First-principles data

Task: estimate the HSE06 result for a Pt(C) center in cubic C (space group No. 227) (charge -1, spin 3/2, about Td symmetry, nucleus: C with 4 C at 1.54 to 1.56 Å, 2.96 Å from the atom with the most spin, mean of 12 alike).
Answer: isotropic ¹³C hyperfine coupling a 5.20 MHz, axial ¹³C hyperfine coupling b (A∥ = a + 2b) -0.38 MHz, net spin on the atom (in its Voronoi cell) 0.019 electrons, net s spin on the atom (in its PAW sphere) 0.002 electrons and net p spin on the atom (in its PAW sphere) 0.010 electrons